Calculated properties

crystal; symmetry; case; functional; result
Ba4Ta2O9; P63/m; +1.2% uniaxial strain along [1-100]; HSE06; "computed lowest direct band-gap energy E_dir 5.639 eV; energy difference ΔE with respect to the unstrained lattice 0.344 meV per atom; stress along the uniaxial loading direction (positive for tension) 1.185 GPa"
yttrium oxytelluride (Y2O2Te); I4/mmm, tetragonal; under biaxial strain of +2% in the (110) plane; optB88-vdW; computed lowest direct band-gap energy E_dir 2.127 eV
TaNa2CsSe3O; Cm, monoclinic; -; RS-DDH; computed lowest direct band-gap energy E_dir 4.204 eV
ordered Zn0.5Cd0.5S0.25Se0.25Te0.5; Amm2, orthorhombic; under biaxial strain of -2.4% in the (001) plane; LDA; computed lowest direct band-gap energy E_dir 0.256 eV